DFT results

When a surface Ga atom (bonded to 3 O, and to N of the adsorbate; level with the adsorbate-free surface's top heavy atom; one of 2 alike) beside the adsorbed product of the step Hf(NMe2)4 → Hf(NMe2)3* + NMe2* on bare (010)-oriented β-Ga₂O₃ surface (coverage = 0.73/nm2) is calculated with r²SCAN+rVV10 (remark: the surface is metastable, as it has a lower form; the product may have lower forms), the shortest bond length Ga-O is 1.78 Å, the longest bond length Ga-O is 1.89 Å and the bond length Ga-N (to the adsorbate) is 2.02 Å.